r²SCAN+rVV10 run on C11H7N5 (space group Cc, no. 9) finished: nearest neighbours (C–H) = 1.08 Å, nearest neighbours (C–N) = 1.16 Å, nearest neighbours (N–N) = 1.30 Å, nearest neighbours (C–C) = 1.38 Å
r²SCAN run on RhV2Nb (space group P42/mmc, no. 131) finished: states at the Fermi level = 0.61 per eV per atom
r²SCAN run on PtCu3Au (space group C2/c) finished: reflectance (450 nm) = 56 %, reflectance (550 nm) = 60 %, reflectance (633 nm) = 64 %, reflectance (650 nm) = 65 %
r²SCAN run on In(NO3)3 (space group Cc) finished: electron density of states mass = 12 m_e, effective density of conduction states at 300 K = 1e+21 per cm³, distance to the next conduction band = 0.00 eV, hole mass = 8.8 m_e, hole density of states mass = 12 m_e, effective density of valence states at 300 K = 1.1e+21 per cm³